Simulation summary

r2SCAN+rVV10 run on BaCa₂Fe₂O₉Ru (P3m1, trigonal) (remark: doubtful: the cell and its end members may not have kept one structure) finished: enthalpy of mixing ΔH_mix from the P3̄m1 end members Ba₃RuFe₂O₉ and Ca₃RuFe₂O₉ = 14.22 meV atom⁻¹